Computed values

AlOs$_{2}$Y$_{2}$ in C2/c, #15 by r2SCAN meta-GGA (remark: the magnetic order is undecided) → magnetic moment per atom 0.12 μB per atom
Au$_{4}$Ag$_{3}$Pd$_{2}$ in Cm, #8 by r2SCAN+rVV10 → ΔE$_{f}$ -0.09 eV atom⁻¹
TiS$_{2}$ in P6$_{3}$mc, #186 by r2SCAN+D4 → ΔE$_{f}$ -1.51 eV atom⁻¹; vs expt.: TiS2 (hexagonal, P-3m1): formation enthalpy = -407.1 kJ/mol (298 K)
perovskite CrSrO$_{3}$ by r2SCAN+U → maximum local magnetic moment 1.72 μ_B, magnetic polarization J 0.00 T, magnitude of the spin polarization at the Fermi level 0.0 %, E(lowest non-FM order) − E(FM) -44 meV per magnetic atom; vs expt.: CrSrO3 (tetragonal perovskite, P4/mmm): ordered moment = 0.8 μB (for Cr, minority tetragonal phase)